First-principles data

We ran DFT (LDA) on a (001) superlattice of rock-salt MgO and CaO (1 and 1 cation planes in turn, stress-free, space group P4/mmm, pseudocubic axes a ≤ b, single domain at 0 K and fixed strain) (remark: not checked against measurements; r2SCAN+rVV10 misses the rise in permittivity seen in real (Be,Mg)O films) and found that its finite-field dielectric constant along the stacking direction between ±1 MV/cm is 35.5, its induced polarization perpendicular to the layers at E = 1 MV/cm is 3.06 μC/cm2 and its W_st (1 MV/cm, E ⊥ layers) is 1.50 J/cm³.
We ran r2SCAN+rVV10 with PBEsol's Born charges and ε∞ on a rutile TiO2 supercell (8 formula units) with 1 Ge substituting for Ti (monodomain P1 film, (101) orientation, epitaxially clamped to MoO2, axes of the rutile aristotype, constant-strain response at 0 K) (remark: this method missed its lab check; the cell is polar, so this may be a frozen ferroelectric's response; undoped rutile TiO2 comes out much too soft) and found that its large-signal out-of-plane permittivity over ±1 MV/cm is 87.9, its through-thickness polarization induced by a 1 MV/cm field (polarity with the weaker response) is 7.65 μC/cm2 and its dielectric energy storage density under 1 MV/cm perpendicular to the film for the stiffer field sign is 3.75 J/cm³.
When TiO2:Mg (rutile, 2 Mg_Ti + 2 V_O in 8 f.u.) (minimum-energy configuration among those tried, relaxed to σ = 0, SG P1, ideal rutile axes a ≤ b, one domain, 0 K, constant strain) is calculated with DFT (LDA) (remark: the same calculation in r2SCAN+rVV10 missed its lab check; the rutile cell is probably only metastable; undoped rutile TiO2 comes out much too soft), the b-axis large-signal dielectric constant κ for a ±1 MV/cm field swing is 27.2, the induced polarization along b at 1 MV/cm (stiffer sense) is 2.28 μC/cm2, the energy stored per unit volume in a 1 MV/cm field along the stiffer of the ±b directions is 1.13 J/cm³, the b-axis polarisation at 1 MV/cm relative to zero field (softer sense) is 2.35 μC/cm2 and the b-axis energy storage density (ESD) at 1 MV/cm in the softer sense is 1.18 J/cm³.
When perovskite SrTiO3 with 2 Er for Ti and 1 O vacancy in 4 formula units (lowest arrangement found, stress-free, space group Pm, pseudocubic axes a ≤ b ≤ c, single domain at 0 K and fixed strain) is calculated with r2SCAN+rVV10 with PBEsol's Born charges and ε∞ (remark: this method missed its lab check; omits the quantum motion that keeps real SrTiO3 non-polar), the a-axis large-signal dielectric constant κ for a ±1 MV/cm field swing is 25.1, the change in a-axis polarization from 0 to 1 MV/cm for the field polarity with the smaller response is 2.13 μC/cm2, the energy storage density at 1 MV/cm along the a axis, in the stiffer sense is 1.02 J/cm³, the a-axis polarisation induced by a field of 1 MV/cm in the more polarisable sense is 2.13 μC/cm2 and the dielectric energy density under 1 MV/cm applied in the more polarizable sense along a is 1.08 J/cm³.
When perovskite SrTiO3:La,N (1 La_Sr + 1 N_O per 8 f.u.) (lowest-energy config. found, stress = 0, SG P1, pseudocubic a ≤ b ≤ c, single domain, 0 K, const. strain) is calculated with DFT-PBEsol (remark: the same calculation in r2SCAN+rVV10 missed its lab check; functionals disagree on whether it's polar; seems to include a switch that may be irreversible; the cell is polar, so this may be a frozen ferroelectric's response; omits the quantum motion that keeps real SrTiO3 non-polar), the effective k value along c over ±1 MV/cm is 256, the polarization change ΔP from 0 to 1 MV/cm along the stiffer of the ±c directions is 13.23 μC/cm2, the stored energy per unit volume at 1 MV/cm applied along c in the stiffer sense is 5.47 J/cm³, the induced dipole moment per unit volume at 1 MV/cm along +c or −c, whichever is dielectrically softer is 31.99 μC/cm2 and the dielectric energy storage density at 1 MV/cm along the more polarizable of the +c and −c directions is 6.66 J/cm³.
When rutile-type TiO2 with 2 substitutional Ga on the Ti sublattice and 1 vacancy on the O sublattice per 8-formula-unit cell (monodomain (001) epilayer, 0% biaxial strain, most stable arrangement identified, sp. gr. Cm, ideal rutile crystal axes a ≤ b, constant-strain conditions at 0 K) is calculated with DFT (LDA) (remark: the same calculation in r2SCAN+rVV10 missed its lab check; functionals disagree on whether it's polar; undoped rutile TiO2 comes out much too soft), the large-signal out-of-plane permittivity over ±1 MV/cm is 52.6, the through-thickness polarization induced by a 1 MV/cm field (polarity with the weaker response) is 4.52 μC/cm2 and the dielectric energy storage density under 1 MV/cm perpendicular to the film for the stiffer field sign is 2.24 J/cm³.
We ran r2SCAN+rVV10 with PBEsol's Born charges and ε∞ on perovskite CaTiO3 (stress-free, space group Pnma, pseudocubic axes a ≤ b ≤ c, single domain at 0 K and fixed strain) (remark: this method missed its lab check; the soft mode is very sensitive to the pseudopotentials; r2SCAN+rVV10 overestimates undoped CaTiO3's permittivity) and found that its effective k value along c over ±1 MV/cm is 191, its P_ind along c (E = 1 MV/cm) is 16.84 μC/cm2 and its energy-storage density W at E = 1 MV/cm (E ∥ c) is 5.67 J/cm³.
When La-doped anatase TiO2 with 4 La substituting for Ti and 2 oxygen vacancies per 8 formula units (lowest-energy arrangement identified, zero stress, space group P21/c, ideal anatase setting with a ≤ b, monodomain, clamped (constant-strain) response at 0 K) is calculated with DFT-PBEsol (remark: the same calculation in r2SCAN+rVV10 missed its lab check; the anatase cell is probably only metastable; the anatase cell is partly reconstructed), the b-axis large-signal dielectric constant κ for a ±1 MV/cm field swing is 15.1, the change in polarization along b on applying 1 MV/cm is 1.25 μC/cm2 and the stored energy density at 1 MV/cm along the b axis is 0.63 J/cm³.
When (Ga, Sb) co-doped rutile TiO2 with 1 Ga and 1 Sb on Ti sites in 8 formula units (most stable arrangement identified, unstressed, Imm2 (No. 44), ideal rutile frame with a ≤ b, mechanically clamped monodomain at 0 K) is calculated with r2SCAN+rVV10 with PBEsol's Born charges and ε∞ (remark: this method missed its lab check; the cell is polar, so this may be a frozen ferroelectric's response; undoped rutile TiO2 comes out much too soft), the b-axis large-signal dielectric constant κ for a ±1 MV/cm field swing is 122, the change in polarization along b on applying 1 MV/cm is 10.74 μC/cm2 and the stored energy density at 1 MV/cm along the b axis is 4.84 J/cm³.
We ran r2SCAN+rVV10 with PBEsol's Born charges and ε∞ on a SrTiO3–SrHfO3 perovskite superlattice with (111) orientation (repeat unit of 3 + 1 cation layers, cell fully relaxed in P-1, pseudocubic a, b, c from shortest to longest, fixed-cell monodomain response at 0 K) (remark: this method missed its lab check; omits the quantum motion that keeps real SrTiO3 non-polar) and found that its finite-field dielectric constant along the stacking direction between ±1 MV/cm is 110, its induced polarization perpendicular to the layers at E = 1 MV/cm is 9.67 μC/cm2 and its W_st (1 MV/cm, E ⊥ layers) is 4.74 J/cm³.
We ran DFT (LDA) on anatase TiO2 co-doped with 1 Al substituting for Ti and 1 interstitial Li per 8 formula units (most stable configuration found, cell and ions fully relaxed, P222 symmetry, ideal anatase axes (a ≤ b), single-domain response at fixed strain, T = 0 K) (remark: the same calculation in r2SCAN+rVV10 missed its lab check) and found that its b-axis large-signal dielectric constant κ for a ±1 MV/cm field swing is 50.4, its change in polarization along b on applying 1 MV/cm is 4.38 μC/cm2 and its stored energy density at 1 MV/cm along the b axis is 2.18 J/cm³.
When the rutile polymorph of TiO2 ((001) layer at 50% of the full epitaxial strain imposed by IrO2, P42/mnm symmetry, ideal rutile setting with a ≤ b, single-domain response at constant strain and 0 K) is calculated with r2SCAN+rVV10 with PBEsol's Born charges and ε∞ (remark: this method missed its lab check; undoped rutile TiO2 comes out much too soft), the large-signal out-of-plane permittivity over ±1 MV/cm is 254, the through-thickness polarization induced by a 1 MV/cm field is 22.39 μC/cm2 and the energy density ∫E dP on charging to 1 MV/cm along the surface normal is 10.17 J/cm³.
We ran DFT (LDA) on a periodic (110) heterostructure of rutile-structured TiO2 and SiO2 (1 and 1 cation planes in turn, stress-free, space group Pmm2, the ideal rutile cell's axes a ≤ b, single domain at 0 K and fixed strain) (remark: the same calculation in r2SCAN+rVV10 missed its lab check; the cell is polar, so this may be a frozen ferroelectric's response; undoped rutile TiO2 comes out much too soft) and found that its finite-field dielectric constant along the stacking direction between ±1 MV/cm is 24.4, its induced polarization perpendicular to the layers at E = 1 MV/cm is 2.07 μC/cm2 and its W_st (1 MV/cm, E ⊥ layers) is 1.03 J/cm³.
When (Ga, Ta) co-doped rutile TiO2 with 3 Ga and 3 Ta on Ti sites in 8 formula units (one quasi-random cell, stress-free, space group Imm2, the ideal rutile cell's axes a ≤ b, single domain at 0 K and fixed strain) is calculated with r2SCAN+rVV10 with PBEsol's Born charges and ε∞ (remark: this method missed its lab check; undoped rutile TiO2 comes out much too soft), the b-axis large-signal dielectric constant κ for a ±1 MV/cm field swing is 52.4, the change in polarization along b on applying 1 MV/cm is 4.55 μC/cm2 and the stored energy density at 1 MV/cm along the b axis is 2.24 J/cm³.
When a periodic (100) heterostructure of rutile-structured TiO2 and HfO2 (5 and 1 cation planes in turn, stress-free, space group P2, the ideal rutile cell's axes, single domain at 0 K and fixed strain) is calculated with DFT-PBEsol (remark: the same calculation in r2SCAN+rVV10 missed its lab check; the rutile cell can't hold a distortion that may lower it; functionals disagree on whether it's polar; the cell is polar, so this may be a frozen ferroelectric's response; undoped rutile TiO2 comes out much too soft), the finite-field dielectric constant along the stacking direction between ±1 MV/cm is 91.7, the induced polarization perpendicular to the layers at E = 1 MV/cm is 8.03 μC/cm2 and the W_st (1 MV/cm, E ⊥ layers) is 4.04 J/cm³.
When (Al, Ta) co-doped rutile TiO2 with 1 Al and 1 Ta on Ti sites in 8 formula units (monodomain (110) epilayer, -2% biaxial strain, most stable arrangement identified, sp. gr. Cm, ideal rutile crystal axes a ≤ b, constant-strain conditions at 0 K) is calculated with DFT (LDA) (remark: the same calculation in r2SCAN+rVV10 missed its lab check; for one orientation of the dopants; the cell is polar, so this may be a frozen ferroelectric's response; undoped rutile TiO2 comes out much too soft), the large-signal out-of-plane permittivity over ±1 MV/cm is 101, the through-thickness polarization induced by a 1 MV/cm field (polarity with the weaker response) is 7.98 μC/cm2 and the dielectric energy storage density under 1 MV/cm perpendicular to the film for the stiffer field sign is 3.97 J/cm³.
When a SrTiO3–SrSnO3 perovskite superlattice with (001) orientation (1 and 1 cation planes in turn, stress-free, space group P1, pseudocubic axes a ≤ b, single domain at 0 K and fixed strain) is calculated with DFT (LDA) (remark: the same calculation in r2SCAN+rVV10 missed its lab check; functionals disagree on how polar it is; the cell is polar, so this may be a frozen ferroelectric's response; its symmetry isn't settled; omits the quantum motion that keeps real SrTiO3 non-polar), the finite-field dielectric constant along the stacking direction between ±1 MV/cm is 31.2, the polarization induced by 1 MV/cm (normal to the layers, in the stiffer sense) is 2.60 μC/cm², the energy density stored at 1 MV/cm (normal to the layers, in the stiffer sense) is 1.29 J/cm³, the polarization induced by 1 MV/cm (normal to the layers, in the softer sense) is 2.75 μC/cm² and the energy density stored at 1 MV/cm (normal to the layers, in the softer sense) is 1.32 J/cm³.
We ran r2SCAN+rVV10 with PBEsol's Born charges and ε∞ on an anatase TiO2 supercell of 16 formula units with 2 Ti replaced by Gd and 1 O vacancy (most stable configuration found, cell and ions fully relaxed, P1 symmetry, ideal anatase axes (a ≤ b), single-domain response at fixed strain, T = 0 K) (remark: this method missed its lab check; the anatase cell is probably only metastable; seems to include a switch that may be irreversible; the cell is polar, so this may be a frozen ferroelectric's response) and found that its b-axis large-signal dielectric constant κ for a ±1 MV/cm field swing is 75.0, its induced polarization along b at 1 MV/cm (stiffer sense) is 3.96 μC/cm2, its energy stored per unit volume in a 1 MV/cm field along the stiffer of the ±b directions is 1.93 J/cm³, its b-axis polarisation at 1 MV/cm relative to zero field (softer sense) is 9.14 μC/cm2 and its b-axis energy storage density (ESD) at 1 MV/cm in the softer sense is 2.23 J/cm³.
When the rock-salt phase of MgO ((111) film clamped to the lattice of VN, space group R-3m, pseudocubic axes a ≤ b ≤ c, single domain at 0 K and fixed strain) is calculated with r2SCAN+rVV10 with PBEsol's Born charges and ε∞ (remark: not checked against measurements; r2SCAN+rVV10 misses the rise in permittivity seen in real (Be,Mg)O films), the large-signal out-of-plane permittivity over ±1 MV/cm is 8.55, the through-thickness polarization induced by a 1 MV/cm field is 0.67 μC/cm2 and the energy density ∫E dP on charging to 1 MV/cm along the surface normal is 0.33 J/cm³.
We ran r2SCAN+rVV10 with PBEsol's Born charges and ε∞ on perovskite SrTiO3:Na,F (1 Na_Sr + 1 F_O per 8 f.u.) (energetically preferred among the configurations studied, no residual stress, space group No. 8 (Cm), a ≤ b ≤ c (pseudocubic), monodomain at 0 K with strain held fixed) (remark: this method missed its lab check; seems to include a switch that may be irreversible; the cell is polar, so this may be a frozen ferroelectric's response; omits the quantum motion that keeps real SrTiO3 non-polar) and found that its effective k value along c over ±1 MV/cm is 189, its polarization change ΔP from 0 to 1 MV/cm along the stiffer of the ±c directions is 8.53 μC/cm2, its stored energy per unit volume at 1 MV/cm applied along c in the stiffer sense is 3.45 J/cm³, its induced dipole moment per unit volume at 1 MV/cm along +c or −c, whichever is dielectrically softer is 24.85 μC/cm2 and its dielectric energy storage density at 1 MV/cm along the more polarizable of the +c and −c directions is 4.21 J/cm³.
We ran r2SCAN+rVV10 with PBEsol's Born charges and ε∞ on (La, Al) co-doped Ruddlesden-Popper Sr2TiO4 (2 La on Sr sites and 2 Al on Ti sites per 4 formula units) (lowest arrangement found, stress-free, space group Pmma, the ideal Ruddlesden-Popper cell's axes a ≤ b, single domain at 0 K and fixed strain) (remark: this method missed its lab check) and found that its b-axis large-signal dielectric constant κ for a ±1 MV/cm field swing is 26.2, its change in polarization along b on applying 1 MV/cm is 2.23 μC/cm2 and its stored energy density at 1 MV/cm along the b axis is 1.11 J/cm³.
When perovskite SrTiO3 with 1 Mg_Ti and 2 Ta_Ti substitutions in 4 formula units (lowest arrangement found, stress-free, space group P-1, pseudocubic axes a ≤ b ≤ c, single domain at 0 K and fixed strain) is calculated with DFT (LDA) (remark: the same calculation in r2SCAN+rVV10 missed its lab check; omits the quantum motion that keeps real SrTiO3 non-polar), the b-axis large-signal dielectric constant κ for a ±1 MV/cm field swing is 94.9, the change in polarization along b on applying 1 MV/cm is 8.32 μC/cm2 and the stored energy density at 1 MV/cm along the b axis is 3.51 J/cm³.
We ran r2SCAN+rVV10 with PBEsol's Born charges and ε∞ on the rutile polymorph of TiO2 ((100) film at -1% biaxial strain, space group Pnnm, the ideal rutile cell's axes, single domain at 0 K and fixed strain) (remark: this method missed its lab check; undoped rutile TiO2 comes out much too soft) and found that its large-signal out-of-plane permittivity over ±1 MV/cm is 198, its through-thickness polarization induced by a 1 MV/cm field is 17.47 μC/cm2 and its energy density ∫E dP on charging to 1 MV/cm along the surface normal is 8.02 J/cm³.
We ran DFT-PBEsol on rutile-type TiO2 with 2 substitutional Bi on the Ti sublattice and 1 vacancy on the O sublattice per 12-formula-unit cell (lowest arrangement found, stress-free, space group Pm, the ideal rutile cell's axes a ≤ b, single domain at 0 K and fixed strain) (remark: the same calculation in r2SCAN+rVV10 missed its lab check; the rutile cell is partly reconstructed; the rutile cell can't hold a distortion that may lower it; functionals disagree on whether it's polar; the cell is polar, so this may be a frozen ferroelectric's response; undoped rutile TiO2 comes out much too soft) and found that its b-axis large-signal dielectric constant κ for a ±1 MV/cm field swing is 47.4, its induced polarization along b at 1 MV/cm (stiffer sense) is 4.09 μC/cm2, its energy stored per unit volume in a 1 MV/cm field along the stiffer of the ±b directions is 2.03 J/cm³, its b-axis polarisation at 1 MV/cm relative to zero field (softer sense) is 4.13 μC/cm2 and its b-axis energy storage density (ESD) at 1 MV/cm in the softer sense is 2.06 J/cm³.